{"formula": "Mn4AuAl5", "sg": "#123", "xc": "PET-OMat-S (machine-learned potential)", "lowest optical phonon at the zone centre (negative if imaginary) [cm⁻¹]": 41.41}
{"formula": "LiTiPb2O6", "sg": "R3", "xc": "r²SCAN", "formation energy [eV per atom]": -1.88}
{"formula": "TaMo15", "sg": "Pm-3m", "case": "+0.5% biaxial strain in the (001) plane", "xc": "EAM (force field)", "energy relative to the unstrained cell [meV/atom]": 1.177, "mean in-plane stress, positive in tension [GPa]": 2.388}
{"formula": "MnAl4", "sg": "#87", "xc": "HSE12s", "remark": "doubtful", "volume [Å³ per atom]": 16.5}
{"formula": "CsNaBi2Ti4O12", "sg": "#38", "case": "-1.5% biaxial strain in the (001) plane", "xc": "HSE", "volume [Å³ per atom]": 14.0}
{"formula": "TaMnNiRh", "sg": "#119", "xc": "GGA-PBEsol", "bulk modulus [GPa]": 221}
{"formula": "Li2ReCl6", "sg": "#162", "xc": "r²SCAN", "remark": "not the ground state", "theoretical band gap [eV]": 1.76}
{"formula": "Ni3AgCu2In2", "sg": "R3m", "xc": "GGA-PBEsol", "formation energy [eV per atom]": 0.01}
{"formula": "Be2SnGeBi4", "sg": "#82", "xc": "MACE-MPA-0 (machine-learned potential)", "elastic constant C44 [GPa]": 14.58, "Poisson's ratio (Hill average)": 0.366, "longitudinal speed of sound in a polycrystal [km/s]": 2.845, "transverse speed of sound in a polycrystal [km/s]": 1.308, "elastic Debye temperature [K]": 141.9}
{"formula": "Tl4HClBr2", "sg": "#10", "case": "on the lattice of Cs4HClBr2", "xc": "HSE", "theoretical smallest direct gap [eV]": 2.549}
{"formula": "BaSr2Ti3O9", "sg": "P-3m1", "case": "+2.4% biaxial strain in the (0001) plane", "xc": "HSE", "theoretical smallest direct gap [eV]": 3.249}
{"formula": "Hf3TaBi2As2", "sg": "#156", "xc": "MS0", "formation energy [eV per atom]": -0.46}